DFT results

A Sc_Y center in cubic Y2O3 (charge +1, spin 1/2, on the Y site with 6 O at a mean 2.28 Å, about C1 symmetry, nucleus: Y with 6 O at 2.22 to 2.34 Å, 2.34 Å from the atom with the most spin) was studied in PBEsol on HSE06 geometries (remark: the isotropic part lacks core polarization), where its isotropic ⁸⁹Y hyperfine coupling a equals 5.92 MHz and its axial ⁸⁹Y hyperfine coupling b (A∥ = a + 2b) equals -0.92 MHz.